Simulation summary

We ran LDA on Cs2BaSiO4 (space group #12) and found that its elastic shear modulus is 17 GPa and its E-modulus is 45 GPa.

We ran r2SCAN on MnCu2P2 (space group P-3m1) and found that its elastic shear modulus is 32 GPa and its E-modulus is 87 GPa.

When the cadmium beryllium oxide Cd2BeO3 (space group #36) is calculated with r2SCAN, the elastic shear modulus is 42 GPa and the E-modulus is 115 GPa.

We ran r²SCAN+rVV10 on AcO (space group P-3m1) and found that its elastic shear modulus is 21 GPa and its E-modulus is 56 GPa.

When Na3Li4Ag2As3 (space group Cc) is calculated with r²SCAN+rVV10, the elastic shear modulus is 26 GPa and the E-modulus is 65 GPa.

We ran r2SCAN on the aluminum molybdenum nitride Al3Mo8N16 (space group #194) and found that its elastic shear modulus is 206 GPa and its E-modulus is 506 GPa.

We ran r2SCAN on the scandium molybdenum silicide Sc3Mo2Si3 (space group #193) and found that its elastic shear modulus is 95 GPa and its E-modulus is 235 GPa.

We ran r²SCAN+rVV10 on GeS (space group #40) and found that its elastic shear modulus is 15 GPa and its E-modulus is 38 GPa.

When the sodium molybdenum arsenide NaMoAs (space group #11) is calculated with r²SCAN+rVV10, the elastic shear modulus is 20 GPa and the E-modulus is 53 GPa.

We ran r²SCAN+U on Mg3NiO4 (space group Pm-3m) and found that its elastic shear modulus is 129 GPa and its E-modulus is 310 GPa.

We ran r2SCAN on La2Ni2Cu (space group Cmcm) and found that its elastic shear modulus is 17 GPa and its E-modulus is 46 GPa.

We ran r²SCAN+rVV10 on CuSn2Sb3 (space group Cc) and found that its elastic shear modulus is 24 GPa and its E-modulus is 62 GPa.

When Fe2Ni7 intermetallic (space group #162) is calculated with r2SCAN, the elastic shear modulus is 90 GPa and the E-modulus is 236 GPa.

We ran r2SCAN on Zr16Au17In15 intermetallic (space group #42) and found that its elastic shear modulus is 45 GPa and its E-modulus is 119 GPa.

When Cu9Mg2GaSn4Te16 (space group #81) is calculated with r2SCAN, the elastic shear modulus is 21 GPa and the E-modulus is 54 GPa.

When the nickel germanide Ni2Ge (space group #129) is calculated with r2SCAN, the elastic shear modulus is 22 GPa and the E-modulus is 62 GPa.

We ran r2SCAN on ilmenite NaSbO3 (space group #148) and found that its elastic shear modulus is 41.9 GPa and its E-modulus is 108 GPa.

We ran r²SCAN+U on TlAl7Cr7GeSb8O48 (space group #5) and found that its elastic shear modulus is 111 GPa and its E-modulus is 287 GPa.

When InPO4 (space group #62) is calculated with r2SCAN, the elastic shear modulus is 39 GPa and the E-modulus is 87 GPa.

When Rh2O3(II) is calculated with r2SCAN, the elastic shear modulus is 124 GPa and the E-modulus is 320 GPa.

When Fe3Co4Ga intermetallic (space group #123) is calculated with r2SCAN, the elastic shear modulus is 114 GPa and the E-modulus is 290 GPa.

When Rb17Na6InAl8F48 (space group #71) is calculated with r2SCAN, the elastic shear modulus is 24 GPa and the E-modulus is 62 GPa.

When AgTa4S8 (space group P63mc) is calculated with r2SCAN, the elastic shear modulus is 24 GPa and the E-modulus is 64 GPa.

We ran r2SCAN on Mo2GaAlGe2 (space group C2) and found that its elastic shear modulus is 105 GPa and its E-modulus is 263 GPa.

When PrPd3Be2 intermetallic (space group #191) is calculated with r2SCAN, the elastic shear modulus is 65 GPa and the E-modulus is 167 GPa.

We ran r2SCAN on Rh5Pt2 intermetallic (space group #166) and found that its elastic shear modulus is 117 GPa and its E-modulus is 309 GPa.

We ran r²SCAN+rVV10 on Cs4In3AlSi2P8 (space group #5) and found that its elastic shear modulus is 21 GPa and its E-modulus is 52 GPa.

We ran r²SCAN+D4 on Sb2S3 (space group #166) and found that its elastic shear modulus is 21 GPa and its E-modulus is 52 GPa.

When MgNiPt4Zn4 intermetallic (space group #6) is calculated with r2SCAN, the elastic shear modulus is 68 GPa and the E-modulus is 180 GPa.

When TiIr2Zn intermetallic (space group #225) is calculated with r2SCAN, the elastic shear modulus is 119 GPa and the E-modulus is 308 GPa.

We ran r²SCAN+rVV10 on Be2SiC2 (space group #115) and found that its elastic shear modulus is 232 GPa and its E-modulus is 515 GPa.

We ran r²SCAN+U+rVV10 on CaCo2Te3O8Cl2 (space group #14) and found that its elastic shear modulus is 18 GPa and its E-modulus is 47 GPa.